Relaxed structures from a DFT study of a Si vacancy near the interface of Al2O3 on 4H-SiC(0001)

They can include metastable forms and reference structures, such as a clean host or a free molecule. Learned potentials proposed many of the starting structures, and made any amorphous part.

A periodic cell (Al100C150H8O162Si149, charge +2), relaxed in HSE06:
569
Lattice="10.6706 11.0892 0 -11.5242 11.0892 0 0.2194 0.2714 24.2736" pbc="T T T"
C -3.356 11.89 0.139
C 7.741 11.887 0.129
C -0.775 3.08 0.234
C -3.792 3.748 0.222
C 4.276 4.442 0.188
C -4.621 6.665 0.245
C 0.421 8.21 0.212
C -5.517 9.639 0.219
C 5.572 9.63 0.187
C -1.204 14.178 0.229
C -4.214 14.843 0.211
C 3.848 15.531 0.188
C -5.049 17.751 0.223
C 0.007 19.305 0.21
C 0.051 0.091 0.295
C -7.667 7.532 0.315
C 3.417 7.521 0.283
C -2.436 8.911 0.278
C -8.51 10.485 0.299
C 2.571 10.482 0.277
C -0.393 11.18 0.313
C -6.355 12.614 0.343
C 4.736 12.609 0.326
C -2.856 20.006 0.258
C 2.217 2.334 0.398
C 1.284 5.235 0.372
C -1.646 5.978 0.439
C 1.778 13.427 0.375
C 0.861 16.331 0.368
C -2.066 17.077 0.425
Si -2.497 2.52 0.797
Si -6.366 6.192 0.782
Si 4.73 6.202 0.766
Si -4.214 8.406 0.82
Si 6.884 8.409 0.792
Si -5.041 11.368 0.806
Si 6.048 11.356 0.808
Si -2.921 13.62 0.77
Si -5.919 14.372 0.829
Si 0.456 1.838 0.891
Si -3.374 5.449 0.912
Si 1.691 7.017 0.866
Si -7.18 9.224 0.941
Si 3.907 9.215 0.906
Si -10.228 9.902 0.891
Si 0.858 9.898 0.889
Si -2.121 10.675 0.885
Si 8.993 10.685 0.859
Si 0.023 12.93 0.887
Si 5.173 14.359 0.852
Si -3.796 16.554 0.892
Si 1.271 18.112 0.872
Si 2.63 4.058 1.009
Si -1.193 7.698 0.996
Si -8.031 12.156 1.02
Si 3.051 12.161 0.989
Si 2.202 15.146 1.003
Si -1.614 18.799 0.987
Si -0.397 4.738 1.059
Si -0.82 15.841 1.051
C -2.499 2.522 2.732
C -6.369 6.221 2.721
C 4.728 6.239 2.705
C 6.897 8.448 2.714
C 6.032 11.388 2.729
C -2.918 13.636 2.734
C 0.501 1.8 2.789
C -3.373 5.475 2.801
C 1.741 6.967 2.777
C -4.209 8.453 2.755
C -7.193 9.222 2.825
C 3.874 9.212 2.782
C -10.178 9.929 2.786
C 0.889 9.925 2.785
C -2.119 10.665 2.805
C 9.02 10.672 2.759
C -5.05 11.43 2.77
C 3.03 12.148 2.834
C 0.045 12.893 2.785
C -5.923 14.386 2.764
C 5.169 14.357 2.759
C -3.794 16.579 2.78
C 1.325 18.066 2.783
C -1.643 18.806 2.844
C 2.623 4.024 2.858
C -0.38 4.739 2.892
C -1.228 7.706 2.854
C -8.024 12.135 2.881
C 2.18 15.114 2.852
C -0.806 15.844 2.884
Si -4.621 13.173 3.271
Si -1.226 1.304 3.397
Si -2.104 4.234 3.436
Si -5.085 4.989 3.395
Si 3.042 5.766 3.414
Si -2.946 7.206 3.413
Si -5.922 7.932 3.374
Si 5.175 7.963 3.355
Si -8.909 8.699 3.418
Si 2.171 8.693 3.412
Si -0.821 9.439 3.429
Si -3.838 10.179 3.431
Si 7.311 10.17 3.377
Si 4.333 10.915 3.416
Si -9.758 11.643 3.431
Si 1.314 11.645 3.419
Si -1.668 12.392 3.394
Si 6.462 13.116 3.368
Si -7.61 13.881 3.438
Si 3.477 13.876 3.437
Si -2.524 15.361 3.419
Si -5.505 16.125 3.374
Si 2.611 16.845 3.42
Si -3.366 18.314 3.401
Si -1.225 20.539 3.419
Si 0.912 3.509 3.463
Si 0.054 6.477 3.464
Si -6.703 10.91 3.471
Si 0.474 14.602 3.459
Si -0.366 17.582 3.459
C -1.208 1.302 5.297
C 0.933 3.503 5.337
C -2.088 4.247 5.321
C 3.047 5.742 5.307
C 0.05 6.474 5.339
C -2.953 7.226 5.305
C -5.932 7.918 5.285
C 5.168 7.959 5.266
C -8.895 8.7 5.311
C 2.162 8.691 5.305
C -0.866 9.454 5.313
C 7.309 10.17 5.278
C 4.313 10.91 5.302
C -9.704 11.635 5.317
C 1.299 11.645 5.306
C -1.732 12.399 5.289
C 6.458 13.116 5.277
C -7.558 13.848 5.316
C 3.465 13.863 5.32
C 0.466 14.595 5.334
C -2.528 15.369 5.301
C -5.489 16.118 5.27
C 5.59 16.075 5.293
C 2.607 16.822 5.313
C -0.368 17.573 5.335
C -3.365 18.322 5.294
C -1.216 20.539 5.306
C -4.001 10.275 5.403
C -6.535 10.915 5.417
Si 0.505 1.778 5.942
Si 2.636 4.014 5.94
Si -0.373 4.739 5.948
Si -3.376 5.478 5.931
Si 4.742 6.251 5.924
Si 1.756 6.965 5.947
Si -1.242 7.709 5.935
Si 6.872 8.457 5.916
Si 3.881 9.185 5.922
Si -10.182 9.921 5.941
Si 0.875 9.921 5.934
Si 9.013 10.67 5.921
Si 6.026 11.395 5.915
Si 3.025 12.136 5.927
Si 0.026 12.876 5.938
Si 8.158 13.608 5.93
Si -2.953 13.677 5.909
Si 5.183 14.348 5.923
Si -5.889 14.43 5.909
Si 2.183 15.091 5.941
Si -0.8 15.844 5.944
Si -3.791 16.616 5.923
Si 4.313 17.286 5.936
Si -1.656 18.814 5.928
Si -4.259 8.394 5.953
Si -7.19 9.123 5.956
Si -2.157 10.68 5.952
Si -7.99 12.125 5.96
Si 1.34 18.05 5.953
C -5.179 10.947 6.086
C -5.091 11.321 7.551
C 0.488 1.772 7.82
C 2.626 3.996 7.815
C -0.375 4.73 7.826
C -3.362 5.479 7.808
C 4.752 6.221 7.805
C 1.76 6.946 7.826
C -1.235 7.699 7.805
C -4.229 8.412 7.814
C 6.868 8.441 7.801
C -7.217 9.155 7.825
C 3.884 9.173 7.814
C 0.9 9.901 7.813
C -2.092 10.646 7.806
C 9.007 10.662 7.803
C 6.016 11.385 7.798
C -8.064 12.124 7.811
C 3.028 12.13 7.807
C 0.038 12.86 7.811
C -2.993 13.598 7.774
C 8.147 13.604 7.815
C -5.885 14.336 7.77
C 5.182 14.353 7.808
C 2.181 15.086 7.823
C -0.819 15.822 7.818
C -3.791 16.582 7.796
C 4.316 17.301 7.819
C 1.326 18.033 7.831
C -1.662 18.8 7.801
C 0.482 20.99 7.817
Si -0.813 2.997 8.438
Si -1.657 5.978 8.448
Si -2.517 8.914 8.443
Si 8.573 8.937 8.439
Si -0.375 11.127 8.436
Si -3.399 11.847 8.366
Si 7.71 11.877 8.442
Si -6.348 12.597 8.353
Si 4.744 12.625 8.425
Si -9.333 13.365 8.449
Si 1.758 13.36 8.448
Si -1.25 14.086 8.418
Si -7.196 15.584 8.425
Si 3.895 15.571 8.447
Si -2.088 17.083 8.442
Si -0.803 22.22 8.44
Si 1.332 5.222 8.461
Si -4.643 6.681 8.467
Si 3.463 7.45 8.455
Si 0.473 8.172 8.453
Si -5.515 9.6 8.451
Si 5.591 9.665 8.458
Si -8.497 10.402 8.459
Si 2.605 10.41 8.452
Si -4.21 14.878 8.452
Si 6.886 14.857 8.46
Si 0.896 16.305 8.464
Si -5.065 17.807 8.452
Si 3.027 18.514 8.47
Si 0.041 19.264 8.456
C -6.33 12.62 10.23
C -0.825 2.98 10.314
C -1.642 5.997 10.314
C -4.639 6.696 10.34
C 3.455 7.438 10.347
C 0.48 8.158 10.341
C -2.528 8.929 10.307
C 8.568 8.939 10.312
C -5.512 9.653 10.331
C -8.491 10.418 10.349
C -0.377 11.112 10.309
C -3.432 11.86 10.264
C 7.687 11.87 10.334
C 4.743 12.638 10.293
C -9.32 13.365 10.348
C -1.272 14.067 10.289
C -7.188 15.566 10.311
C 3.896 15.571 10.336
C -2.073 17.093 10.307
C -5.061 17.793 10.329
C 0.051 19.249 10.343
C -0.797 22.203 10.318
C 1.329 5.199 10.362
C 5.58 9.653 10.358
C 2.603 10.421 10.353
C 1.76 13.365 10.353
C -4.202 14.888 10.351
C 6.895 14.884 10.372
C 0.892 16.288 10.363
C 3.023 18.525 10.356
Si 0.477 1.758 10.9
Si 2.63 3.999 10.939
Si -0.412 4.719 10.941
Si 4.766 6.214 10.932
Si -7.224 9.162 10.948
Si 0.902 9.876 10.95
Si -2.111 10.652 10.882
Si 8.994 10.656 10.907
Si -8.027 12.148 10.933
Si 0.034 12.848 10.889
Si -2.984 13.579 10.871
Si 8.127 13.588 10.901
Si -5.897 14.342 10.89
Si 5.194 14.349 10.922
Si -0.85 15.809 10.928
Si -3.314 5.54 11.037
Si 1.753 6.916 10.966
Si -1.241 7.717 10.96
Si -4.222 8.414 10.987
Si 6.869 8.423 10.992
Si 3.873 9.163 10.955
Si -5.122 11.376 10.951
Si 5.97 11.38 10.978
Si 3.057 12.152 10.959
Si 2.192 15.087 10.95
Si -3.742 16.638 11.028
Si 4.331 17.3 10.951
Si 1.315 18.005 10.971
Si -1.675 18.814 10.96
Si 0.476 20.964 10.954
H 0.513 1.718 12.373
H 4.738 6.169 12.42
H 0.041 12.817 12.363
H 4.306 17.277 12.439
O -0.534 4.655 12.521
O -2.05 10.747 12.509
O 9.073 10.733 12.538
O -3.102 13.492 12.525
O -0.967 15.731 12.506
O 2.794 4.019 12.613
O 1.836 6.871 12.625
O -1.358 7.903 12.606
O -4.195 8.299 12.582
O 6.902 8.285 12.587
O -7.313 9.263 12.589
O 3.748 9.256 12.604
O 0.882 9.676 12.588
O -5.345 11.428 12.572
O 5.741 11.427 12.604
O -7.87 12.247 12.602
O 3.204 12.247 12.632
O 8.012 13.527 12.56
O -5.91 14.262 12.557
O 5.188 14.279 12.591
O 2.352 15.103 12.626
O -3.536 16.808 12.65
O 1.396 17.959 12.628
O -1.785 18.988 12.609
O 0.465 20.76 12.592
O -3.114 5.73 12.657
Al -2.998 7.432 13.549
Al -6.842 10.825 13.459
Al 4.24 10.828 13.476
Al -7.492 13.998 13.54
Al 3.6 13.996 13.555
Al -3.424 18.518 13.552
Al -1.724 4.079 13.675
Al 2.011 8.487 13.672
Al -0.936 9.427 13.684
Al -1.972 12.126 13.731
Al -4.614 13.444 13.735
Al -2.157 15.186 13.669
Al 1.557 19.56 13.686
Al -1.37 20.52 13.692
Al 9.137 12.124 13.753
Al 6.482 13.452 13.755
Al 2.557 5.417 13.932
Al 2.121 16.495 13.941
O -0.759 2.601 14.135
O -1.208 13.695 14.126
O -0.631 11.109 14.384
O 10.48 11.109 14.403
O -3.349 3.772 14.581
O -2.408 8.908 14.605
O -8.384 10.126 14.578
O 2.713 10.136 14.592
O -3.575 12.112 14.588
O 7.53 12.114 14.6
O -6.377 13.041 14.615
O 4.717 13.045 14.634
O -3.782 14.861 14.558
O -2.839 19.996 14.61
O 3.941 4.39 14.716
O 2.873 7.08 14.721
O 3.504 15.477 14.727
O 2.438 18.162 14.722
O 0.474 8.778 14.77
O 0.034 19.848 14.772
Al -10.006 11.042 14.872
Al 1.076 11.035 14.871
O 1.58 12.748 14.877
O -9.491 12.753 14.868
O 1.272 4.54 14.952
O 0.83 15.626 14.954
Al 0.715 2.789 15.06
O -1.321 5.204 15.058
O -5.954 10.475 15.123
O 5.138 10.48 15.141
Al 0.266 13.875 15.057
O -1.756 16.3 15.053
O -3.459 6.818 15.235
O -3.892 17.903 15.233
Al -3.135 5.136 15.721
Al -3.575 16.22 15.717
Al -4.416 11.182 15.774
Al 6.681 11.183 15.78
Al 0.15 5.479 15.978
Al -0.287 16.569 15.982
Al -7.283 9.616 16.051
Al 3.811 9.621 16.067
Al -2.945 8.382 16.215
Al -6.784 12.464 16.227
Al 4.317 12.462 16.242
Al -3.377 19.471 16.218
Al -7.083 15.477 16.407
Al 4.015 15.475 16.415
Al 2.836 7.164 16.48
Al 2.409 18.249 16.481
O -0.127 2.385 16.64
O 0.971 6.89 16.614
Al 0.372 8.618 16.597
O -10.512 10.674 16.618
O 0.572 10.674 16.62
O -0.578 13.475 16.638
O 0.543 17.974 16.622
Al -0.055 19.703 16.599
O -5.293 15.458 16.743
O -6.573 8.012 16.818
O 4.52 8.014 16.823
O -8.796 8.879 16.83
O 2.298 8.884 16.844
O 5.803 15.46 16.753
O -3.736 10.015 16.893
O 7.361 10.014 16.896
O -5.127 12.471 16.884
O 5.974 12.472 16.894
O -7.631 11.121 17.009
O 3.461 11.125 17.026
O -1.393 8.462 17.148
O -7.474 13.858 17.125
O 3.62 13.857 17.131
O -1.82 19.552 17.148
O -2.212 5.062 17.321
O 3.252 5.532 17.256
O -2.644 16.153 17.316
O 2.825 16.62 17.259
Al 0.241 0.94 17.572
O 0.351 4.701 17.634
Al -0.2 12.031 17.568
O -0.083 15.788 17.636
O -3.803 7.449 17.71
Al -4.677 14.034 17.69
Al 6.429 14.037 17.694
O -4.236 18.538 17.709
Al -1.053 3.564 17.753
Al -1.491 14.656 17.755
Al -9.173 10.431 17.851
Al 1.911 10.44 17.857
O -2.999 13.713 18.092
O 8.11 13.711 18.09
Al -5.466 7.787 18.191
Al 5.626 7.788 18.197
Al 1.884 5.164 18.411
Al -2.46 6.473 18.361
O -9.673 12.17 18.39
O 1.408 12.182 18.389
Al 1.451 16.253 18.407
Al -2.886 17.568 18.356
O -1.449 11.225 18.547
O 9.662 11.22 18.547
O 0.574 9.069 18.632
Al -8.245 13.195 18.57
Al 2.846 13.196 18.571
O 0.154 20.161 18.629
Al -3.969 10.314 18.681
Al 7.121 10.316 18.682
O -5.544 9.479 18.895
O 5.543 9.485 18.893
Al -1.206 9.064 18.969
Al -1.63 20.168 18.968
O -0.458 2.612 19.239
O 2.379 3.548 19.2
O -0.898 13.708 19.244
O 1.946 14.639 19.202
O -8.37 9.954 19.324
O 2.699 9.984 19.343
O -1.285 7.242 19.422
Al -2.377 12.55 19.402
Al 8.728 12.546 19.402
O -5.361 14.553 19.359
O 5.741 14.553 19.361
O -1.709 18.336 19.415
O -5.737 6.465 19.511
O 5.358 6.463 19.511
O -6.926 12.275 19.485
O 4.168 12.279 19.487
O -2.903 9.313 19.624
O 8.19 9.313 19.615
O -4.16 11.902 19.558
O 6.944 11.905 19.555
O 1.697 6.427 19.683
Al -6.781 10.469 19.675
Al 4.303 10.47 19.675
O 1.273 17.519 19.675
O -2.966 5.515 19.773
Al 1.775 8.423 19.843
O -3.391 16.609 19.769
Al 1.35 19.516 19.848
Al -4.622 5.119 19.948
Al -5.049 16.211 19.94
Al 1.017 2.835 20.121
Al 0.583 13.925 20.119
Al -5.601 13.139 20.451
Al 5.496 13.14 20.451
O 3.363 8.121 20.629
O -7.756 8.104 20.673
Al -1.67 6.296 20.927
Al -2.09 17.396 20.92
Al -6.663 6.885 21.049
O -0.898 9.692 21.002
O -1.321 20.786 20.977
Al 4.426 6.89 21.05
O -9.999 12.461 21.063
O 1.081 12.461 21.071
O 0.688 4.175 21.205
O -1.915 12.242 21.207
O 9.193 12.243 21.209
O 0.261 15.272 21.2
Al 1.506 5.813 21.426
Al -2.595 9.19 21.424
Al 8.509 9.198 21.411
O -6.598 10.321 21.444
O 4.496 10.328 21.443
Al 1.089 16.906 21.418
O 1.362 9.102 21.528
Al -0.377 11.353 21.513
Al 10.734 11.35 21.505
O 0.937 20.236 21.53
O 3.427 5.473 21.615
O -7.098 13.644 21.621
O 3.997 13.649 21.617
O 3.002 16.564 21.616
O -0.075 6.845 21.738
O -2.819 7.401 21.722
O -0.488 17.952 21.727
O -3.24 18.498 21.717
O -4.653 5.151 21.79
O -4.318 13.434 21.8
O 6.779 13.434 21.796
O -5.076 16.241 21.782
O -5.376 7.872 21.866
O 5.72 7.878 21.855
O -1.848 4.699 22.026
Al 3.019 9.334 22.047
O -3.849 10.358 21.992
O 7.257 10.363 21.977
O -2.271 15.798 22.021
Al -8.077 9.339 22.064
Al -8.532 12.533 22.145
Al 2.565 12.541 22.133
Al -3.271 12.029 22.38
Al 7.829 12.034 22.381
Al -3.439 3.961 22.523
Al -0.025 8.539 22.522
Al -5.369 9.588 22.511
Al 5.738 9.598 22.492
Al -3.861 15.058 22.508
Al -0.442 19.641 22.518
Al -4.214 6.787 22.581
Al -7.578 15.156 22.622
Al 3.522 15.158 22.625
Al -4.64 17.883 22.563
Al -0.255 4.218 22.742
Al -0.677 15.319 22.735
O -8.315 10.976 23.079
O 2.742 10.972 23.054
O -2.172 20.245 23.137
O 2.636 2.806 23.221
O 1.232 5.262 23.235
O -7.527 8.123 23.191
O 3.532 8.076 23.151
O -1.765 9.14 23.157
O -11.128 11.44 23.159
O -0.103 11.436 23.174
O 2.185 13.911 23.197
O 0.799 16.367 23.231
H -6.175 12.87 23.523
H 4.929 12.876 23.506
H -1.373 6.295 23.624
H -1.789 17.398 23.612
